| Compound | Symmetry | System | Method | Result |
|---|---|---|---|---|
| WAl6O12 | R-3 | - | AM05 | calculated smallest direct gap 3.162 eV |
| TlCd2AgSe4 | I-42m | - | r2SCAN | lowest optical phonon at the zone centre (negative if imaginary) 32.79 cm⁻¹; mean lattice thermal conductivity at 300 K 2.209 W/(m K); lattice thermal conductivity across the c axis at 300 K 2.157 W/(m K); lattice thermal conductivity along the c axis at 300 K 2.313 W/(m K); mean lattice thermal conductivity at 300 K with a single isotope of each element 2.220 W/(m K) |
| TaTlSr2O6 | C2/m | - | MACE-MPA-0 (machine-learned potential) | bulk modulus 127 GPa |
| Pt10RhIr | I4/mmm | 4.5 GPa | PBEsol | density of states within about 0.4 eV of the Fermi level 1.434 states/eV per atom |
| Tl2VF4 | I4/mmm | +2.4% (001) biaxial strain, out-of-plane dimension fixed | AM05+U | net moment 0.4 μB per atom |
| Ga5N4Sb | Imm2 | - | PBEsol | calculated band gap 0.0 eV |
| BiSb3Te6 | R3m | - | r2SCAN+rVV10 | lowest optical phonon at the zone centre (negative if imaginary) 16.05 cm⁻¹ |
| Mo3SSe5 | P3m1 | - | r2SCAN+rVV10 | shear modulus (Hill average) 30.27 GPa; Young's modulus (Hill average) 74.42 GPa; elastic constant C11 165.0 GPa; elastic constant C12 5.41 GPa; elastic constant C13 25.61 GPa; elastic constant C33 41.02 GPa |